DFT results

According to r2SCAN+rVV10, an adsorbed Ti monomer on W(110) stretched biaxially by 3% has a distance to the nearest W atom (at its lowest site) of 2.56 Å, a height above the clean surface's outermost atom (at its lowest site) of 1.95 Å, a Bader charge (at its lowest site) of 0.81 e and a magnitude of its Hirshfeld spin moment (at its lowest site) of 1.20 μB.